Computed values

Calculations on Ga2Al3As5 in I-4m2 ((001) biaxial strain, ε∥ = +1.6%, ε⊥ = 0) with r2SCAN+D3(BJ) yield an electron effective mass of 0.12 m₀. Calculations on In2Ga2AlN5 in C222_1 with AM05 yield an electron effective mass of 0.11 m₀. With AM05, we obtain for Sc2InGaO6 in R3 an electron effective mass of 0.38 m₀. With GGA-PBEsol, we obtain for antifluorite Li2Te an electron effective mass of 0.35 m₀. Calculations on Sn3GeSi2N8 in Pm ((010) plane strained biaxially by -0.8%) with PBE+D3(BJ) yield an electron effective mass of 0.25 m₀. Calculations on CsP4F13 in I-4 with GGA-PBE yield an electron effective mass of 5.28 m₀. Calculations on Cs2TaNbO6 in Pmm2 (-3.6% biaxial strain in the (001) plane) with WC yield an electron effective mass of 0.51 m₀. Calculations on Ba3Sn2As4 in P2_1/c (uniaxial ε_[001] = +3.6%, ε⊥ = 0) with LDA (remark: doubtful: the k-points may have missed a band edge, or a crossing of bands) yield an electron effective mass of 0.60 m₀.